DFT results

According to detailed balance with unit sticking on rev-vdW-DF2, C₂H₆ adsorbed on the Pt(111) surface (remark: this method missed its lab check on binding energies) has a log10(kd/s⁻¹) for desorption at 200 °C of 11.2, a log10(kd/s⁻¹) for desorption at 300 °C of 11.6 and a log10(kd/s⁻¹) for desorption at 400 °C of 11.9.
At the RPBE on r2SCAN geometries level, dissolved Ag in TiC [Fm-3m] (rich limits set by the pure elements or spontaneous vacancies, ignoring other compounds) (remark: the same calculation in r2SCAN missed its lab check; this route is in doubt) shows a Ti-rich equilibrium activation enthalpy of diffusion via V_Ti, with its most stable site as the zero of energy of 8.88 eV and a Q (V_Ti mechanism, equilibrium, C-rich, from the most stable site) of 7.38 eV.
At the PBEsol ΔSCF on r2SCAN+rVV10 geometries level, an N atom (in C6H18HfN3; bonded to 2 C and Hf; N-C 1.45 Å, N-Hf 2.02 Å) of the adsorbed product of the step N-H* + Hf(NMe2)4 → N-Hf(NMe2)3* + HNMe2 on NH₂/NH-terminated a-Si₃N₄ (4.3 NH₂ nm⁻², 4.3 NH nm⁻²) (surface coverage 0.86 nm⁻²) (remark: not checked against measurements; one small patch, and a learned potential made the glass; the surface is metastable, as it has a lower form; the product may have lower forms) shows a N 1s core-level shift with respect to N bound to 2 C and Hf in gas-phase Hf(NMe2)4 of -0.77 eV.
According to r2SCAN ΔSCF on r2SCAN+rVV10 geometries, a Cl atom (bonded to Mo) of intact adsorbed MoO2Cl2 on bare MgO(100) (coverage 0.71 per nm²) (remark: not checked against measurements; a bond of the surface opens) has an initial-state component of the Cl 2p3/2 binding energy shift with respect to Cl bound to Mo in gaseous MoO₂Cl₂ of -2.17 eV.
At the r2SCAN level, N on O's site in amorphous InGaZnO4 of low density (5.53 g/cm³) (at an O site originally bonded to Zn at 1.96 Å, In at 2.05 Å, In at 2.07 Å) (remark: a learned potential made the glass; not checked against measurements, and a related check on crystals missed; one site in one model) shows a reaction energy ΔE for V_O (charge 0) + ½N₂ → filled site (charge -1) with EF at the conduction band minimum (negative if favourable) of 0.54 eV and a reaction energy ΔE for V_O (charge +2) + ½N₂ → filled site (charge -1) with EF at the conduction band minimum (negative if favourable) of 0.10 eV.
According to LC-ωPBE-D3(BJ)/SMD//B3LYP-D4, the aqueous-phase attack of the NH₂O⁻ ion that cleaves the Si–N bond of Si(NH₂)₂(OH)-NHSiH₃ (a cluster representing silicon nitride) (with 3 extra explicit water molecules and 1 M etchant, via an associative route) (remark: this method missed its lab check; the change with temperature is unreliable; ωB97M-V's Si-N barriers are far below those from measured etch rates) has a base-10 logarithm of the per-bond Eyring rate in s⁻¹ at 80 °C and an etchant concentration of 1 mol L⁻¹ of 3.4.
At the LAK on r2SCAN geometries level, an O atom (bonded to 1 In, 1 Ga and 2 Zn; 2.59 Å from the defect) at interstitial H (charge -1; as H on metal; nearest metals Zn at 1.7 Å, In at 2.0 Å, Ga at 2.5 Å, Zn at 3.0 Å and In at 3.1 Å) in amorphous oxide with a metal composition of In:Ga:Zn = 4:2:3 (remark: such values missed their lab check; a learned potential made the glass; usually not the lowest form at this charge; includes a lasting rearrangement of the glass) shows a ¹⁷O quadrupole coupling constant (C_Q) of -1.77 MHz.
At the LDA level, polar orthorhombic ZrO₂ (space group Pca2_1) with 6.25% of the cations replaced by Y and 6.25% by Nb ((001)-oriented film at -2% epitaxial strain, biaxial, one Zr₂₈Y₂Nb₂O₆₄ special quasirandom structure, uniform switching in which polar layers become spacers and vice versa) (remark: the same calculation in r2SCAN+rVV10 missed its lab check; real films switch at far lower fields) shows an Ec,int from the path's maximum slope, forward direction of 8.7 MV/cm and an intrinsic coercive field from max. dE/dP along the path, backward switching of 9.8 MV/cm.
At the PBEsol level, zinc blende GaN with Sc on 4.17% of the cation sites (stress-free, one quasi-random Ga46Sc2N48 cell) shows a lattice constant a of 4.513 Å.
According to CCSD(T) with measured sublimation enthalpies, the reaction Ru(cod)(CO)3(g) + 2 CH3CH(CH3)OH(g) → Ru(s) + 2 CH3C(CH2)OH(g) + 4 C2H4(g) + 3 CO(g) (cod: 1,5-cyclooctadiene) has a ΔH_298K for the reaction of 4.83 eV.
According to r2SCAN ΔSCF on r2SCAN+rVV10 geometries, a surface Cu atom (bonded to H and 9 Cu, and to Si of the adsorbate; 0.1 Å above the adsorbate-free surface's top heavy atom; one of 2 alike) beside intact adsorbed SiH3Cl on bare Cu(111) slab (surface coverage 1.14 nm⁻²) (remark: its lab check passed, but had no case like this; at best metastable, as a reacted form is lower) has an EB(Cu 2p3/2) (EF = 0, calibrated to one experimental line) of 933.42 eV, a Cu 2p3/2 chemical shift referenced to the substrate's own Cu 2p3/2 line of 0.62 eV, a Cu 2p3/2 CLS in the initial-state approximation, relative to the substrate peak of 0.87 eV and a final-state relaxation term in BE(Cu 2p3/2) − BE(substrate Cu 2p3/2) of -0.25 eV.
According to PBEsol ΔSCF on r2SCAN+rVV10 geometries, a C atom (in C5H5Mg; bonded to H, 2 C and Mg; one of 5 alike) of reacted MgCp2 (split into C5H5Mg (on Ni) and C5H5 (on Ni and Si)) on clean (010) face of orthorhombic NiSi (Pnma, shortest axis b) (surface coverage 0.89 nm⁻²) (remark: not checked against measurements; the thin slab distorts; the surface is metastable, as it has a lower form; other products may be lower; a charge-transfer final state, so the main line may lie higher) has a core-level C 1s binding-energy shift (relative to C bonded to H, 2 C and Mg in gaseous MgCp2, after adding the adsorbate-free surface's work function) of -0.84 eV.
According to ωB97M(2)//PBE0-D3(BJ), the gas-phase reaction SiF3 → SiF2 + F has a bond dissociation energy at 298 K (as an enthalpy) of 423.6 kJ/mol.
At the B2GP-PLYP-D3(BJ)//ωB97X-D3(BJ) level, gaseous InMe3(CO) (name: carbonyltrimethylindium) (remark: not checked against measurements) shows a vertical ionization energy of 8.77 eV, a first adiabatic ionization energy of 7.78 eV, an adiabatic electron affinity EA_ad of 0.37 eV and a vertical detachment energy of the anion of 1.23 eV.
According to rev-vdW-DF2, the band of the skeletal bend at C bonded to three C and N (mixed with the skeletal bend at Mo bonded to three N and O; rock of CH3 bonded to C; the 3rd highest in wavenumber of 3 such; 4 modes per cell) at the reacting site after the step O-H* + Mo(NtBu)2(NMe2)2 → O-Mo(NtBu)2(NMe2)* + HNMe2 on OH-terminated α-cristobalite SiO₂(101) with 4.9 single Si-OH groups per nm² (in-plane cell area of 1.6 nm²) (remark: not checked against measurements; the product may have lower forms; less sure, as it couples to atoms that were held) has an IR intensity per cell with the field normal to the surface of 9.3 km/mol.
According to PBEsol, Be-doped wurtzite Zn₀.₆₇Mg₀.₃₃O with Be on 16.7% of cation sites (no applied stress, one quasirandom Zn₂₄Mg₁₆Be₈O₄₈ supercell, lowest-energy route found for polarity inversion of 48 f.u., path unconstrained) (remark: not checked against measurements) has a polarization switching barrier of 41.8 meV per formula unit.